DFT results

[r2SCAN ΔSCF on r2SCAN+rVV10 geometries] clean (0001) surface of β-Si₃N₄, As atom (in AsH; bonded to H, and to N and Si of the surface) of reacted AsH3 (split into AsH (on N and Si), H (on Si) and H (on N)), coverage 0.67 per nm² (remark: not checked against measurements; the surface is metastable, as it has a lower form; other products may be lower): core-level As 3d5/2 binding-energy shift (relative to As bonded to 3 H in gaseous AsH3) = -1.24 eV, initial-state part of the As 3d5/2 shift (relative to As bonded to 3 H in gaseous AsH3) = 0.99 eV, final-state (screening) part of the As 3d5/2 shift (relative to As bonded to 3 H in gaseous AsH3) = -2.23 eV